Calculated properties

We ran MACE-MPA-0 (machine-learned potential) on AgLaYZn in F4̄3m, cubic and found that its formation enthalpy is -0.30 eV per atom. When Ca4Pb6As6O24BrCl in P-3 is calculated with LDA (remark: doubtful: it includes the strain energy of another functional's geometry), the formation enthalpy is -2.04 eV per atom.